Computed values

| formula | system | theory | remark | molecular adsorption energy (negative if bound) [eV] |
|---|---|---|---|---|
| monoclinic HfO2(-111) hydroxylated to 2.3 OH/nm² at terminal sites and 2.3 OH/nm² at bridging sites | bis(ethylcyclopentadienyl)ruthenium adsorbed on a full inhibitor layer of (dimethylamino)trimethylsilane (bound by SiMe3(NMe2) + H* → SiC3H9* + C2H7N; 3.1 per nm²), less one molecule per cell,, in-plane cell area 1.31 nm² | HSE06-D3(BJ)//r²SCAN+rVV10 | not checked against measurements; the reference layer relaxed to a lower form | -0.80 |